DFT results

| Compound | Space group | System | Functional | Remark | Result |
|---|---|---|---|---|---|
| rhombohedral Au2In3Sb | No. 160 | - | PET-OMAD-S (machine-learned potential) | - | heat of formation -0.2 eV/atom |
| trigonal Sc2InGaO6 | No. 164 | -3% [0001] uniaxial strain | MACE-MPA-0 (machine-learned potential) | - | strain-induced change in total energy 7.374 meV per atom; uniaxial normal stress (compression negative) -6.252 GPa |
| tetragonal CaPt2GaSi | No. 107 | - | PET-OMat-S (machine-learned potential) | - | heat of formation -0.9 eV/atom |
| tetragonal Pb3CdTe4 | No. 123 | - | PET-MAD-S 1.6 (machine-learned potential) | - | volume 33 A^3/atom |
| monoclinic Pt3S2Se4 | No. 8 | - | PET-OMAD-S (machine-learned potential) | doubtful: it includes the strain energy of another functional's geometry | heat of formation -0.4 eV/atom |
| tetragonal CdSc2Ag | No. 123 | - | WC | - | volume 20 A^3/atom |
| Zn2LaSi2 | P4/mmm | - | SCAN+rVV10 | - | volume 18 A^3/atom |
| Mg3Cu2ZnO6 | Pm | - | r2SCAN+rVV10 | - | electronic density of states near the Fermi level (within about 0.4 eV) 0.139 states/eV per atom; near-EF spin polarization 13.27 % |
| trigonal MgTlBiCl6 | No. 149 | +1.2% isotropic strain within the (11-20) plane | r2SCAN+rVV10+SOC | - | strain-induced change in total energy 0.479 meV per atom; mean in-plane normal stress in the tension-positive convention 0.217 GPa |
| Rb2Mg2AsSb | P4mm | - | DFT (PBEsol) | - | single-crystal elastic constant C13 13.55 GPa; single-crystal elastic constant C33 33.17 GPa; single-crystal elastic constant C44 10.95 GPa; polycrystalline Poisson's ratio ν (Hill average) 0.231; vL (polycrystal) 3.439 km/s; vt (polycrystal) 2.035 km/s |
| rhombohedral Ga2PbBr6 | No. 146 | under biaxial strain of -4.5% in the (0001) plane, other dimensions fixed | rVV10 | - | strain-induced change in total energy 17.91 meV per atom; mean in-plane normal stress in the tension-positive convention -2.261 GPa |
| tetragonal CdSc2SiN4 | No. 121 | at 10 gigapascals | DFT (PBEsol) | without LO-TO splitting | top zone-centre optical mode 823 cm⁻¹ |
| Ca2MoO5 | C2 | - | r2SCAN meta-GGA | without LO-TO splitting | top zone-centre optical mode 818 cm⁻¹ |
| tetragonal Cs2SnCl3Br | No. 107 | - | HSE06 hybrid DFT | - | average electron effective mass 0.28 m_0 |
| matlockite-type BaFCl | P4/nmm | - | r2SCAN+D4 | without LO-TO splitting | top zone-centre optical mode 287 cm⁻¹ |
| rhombohedral CaZn2SeO6 | No. 146 | - | r2SCAN+D3(BJ) | - | ε(0) 15 |
| monoclinic Ag2Pb2S3 | No. 12 | at the lattice parameters of Na2Pb2S3 | HSE06 hybrid DFT | - | calculated electronic band gap 1.6 eV |
| orthorhombic Nb2Au3 | No. 71 | - | DFT (PBEsol) | - | electronic density of states near the Fermi level (within about 0.2 eV) 0.734 states/eV per atom |
| TiVWSi6 | Fmm2 | - | r2SCAN meta-GGA | - | heat of formation -0.4 eV/atom |
| rhombohedral PbBrI | No. 166 | - | HSE06+D3 | - | min. optical phonon freq. at Γ (imag. as negative) 12.59 cm⁻¹ |
| HfSn2 | Cmcm | - | r2SCAN meta-GGA | without LO-TO splitting | top zone-centre optical mode 178 cm⁻¹ |
| orthorhombic NbNiAl2 | No. 59 | - | DFT (PBEsol) | - | electronic density of states near the Fermi level (within about 0.2 eV) 0.576 states/eV per atom; polycrystalline shear modulus in the Voigt-Reuss-Hill approximation 75.56 GPa; Young's modulus (Voigt–Reuss–Hill average) 195.0 GPa; polycrystalline Poisson's ratio ν (Hill average) 0.290; vL (polycrystal) 6.570 km/s; vt (polycrystal) 3.572 km/s |
| monoclinic Nb2H | No. 12 | - | N12 | - | electronic density of states near the Fermi level (within about 0.2 eV) 0.577 states/eV per atom; mean carrier speed at the Fermi energy 4.885 10⁵ m/s |
| trigonal RbMgBiCl6 | No. 149 | - | DFT (PBEsol) | - | ε(0) 7 |